[rev-vdW-DF2] pristine (111) facet of Rh, ordered monolayer of the carboxylic acid C12H22O2 (R-COOH → RCOO* + ½ H2, R = undec-10-enyl), 5.36 molecules per nm², 1 per cell (remark: this kind of calculation missed its lab check; such tilts were far too large): tilt of the tails from the surface normal = 7 degrees
[LC-ωPBE-D3(BJ)/SMD//B3LYP-D4 with no outer waters] aqueous conversion of [Co(C3H4N2)2(OH)(H2O)3]⁺ (octahedral, quartet, ligand bound by 2 ring N, protonated at ring N ×2) to [Co(C3H4N2)2(OH)(H2O)2]⁺ (trigonal bipyramidal, quartet, ligand bound by 2 ring N, protonated at ring N ×2), balanced by liquid water; ligand, in any protonation state: pyrazole (remark: not checked against measurements): standard Gibbs energy change at 25 °C = -9.1 kJ/mol